Simulation summary

Formula; Space group; System; Method; Remark; Result
CrCu2; Pnma; -; vdW-DF; "not the ground state; doubtful"; density of states within about 0.4 eV of the Fermi level 0.901 states/eV per atom
Ti4Mn; I4/m; -; DFT-PBEsol; -; "density of states within about 0.2 eV of the Fermi level 1.184 states/eV per atom; shear modulus (Hill average) 50.03 GPa; Young's modulus (Hill average) 133.5 GPa; elastic constant C11 202.1 GPa; elastic constant C12 103.1 GPa; elastic constant C13 82.42 GPa"
MgCd2HgSTe3; Pm; -; MVS; -; mean electron effective mass 0.18 m_e
GaAl4PAs4; R3m; -; DFT (r2SCAN); -; "lattice constant a 3.984 Å; lattice constant c 48.77 Å; density 3.777 g/cm³; mean distance to the nearest neighbour 2.429 Å; shortest distance from Al to its first shell of neighbours 2.375 Å; longest distance from Al to its first shell of neighbours 2.458 Å"
NaCl-type GaTe; -; -; DFT-PBEsol; -; "density of states within about 0.2 eV of the Fermi level 0.397 states/eV per atom; mean Fermi velocity 11.52 10⁵ m/s; shear modulus (Hill average) 22.97 GPa; Young's modulus (Hill average) 60.64 GPa; elastic constant C11 106.8 GPa; elastic constant C12 30.96 GPa"
TaRhAu; I4mm; -2.4% biaxial strain in the (001) plane; DFT-PBEsol; -; "density of states within about 0.2 eV of the Fermi level 0.609 states/eV per atom; mean Fermi velocity 3.681 10⁵ m/s; energy relative to the unstrained cell 23.15 meV/atom; mean in-plane stress, positive in tension -9.579 GPa"
POF; P21; -; G0W0+BSE; -; "binding energy of the lowest direct exciton 1.287 eV; energy of the lowest bright exciton 6.142 eV; refractive index at 589 nm with excitons 1.680"
ZrNiGe; P4/nmm; -; DFT (LDA); -; density of states within about 0.2 eV of the Fermi level 0.529 states/eV per atom
AuCuO; P21/m; -; WC; doubtful: it includes the strain energy of another functional's geometry; formation energy -0.10 eV/atom
Cd2Hg2ZnSe3S2; Cm; +2% biaxial strain in the (100) plane; PET-OMat-S (machine-learned potential); -; "energy relative to the unstrained cell 4.914 meV/atom; mean in-plane stress, positive in tension 1.425 GPa"
TaCo3Al2; P4/mmm; -; hybrid DFT (HSE06); -; calculated band gap 0.00 eV
MnCo2Ni; I-4m2; using the WCo2Ni cell parameters; DFT-PBEsol; -; net magnetic moment 1.54 μB/atom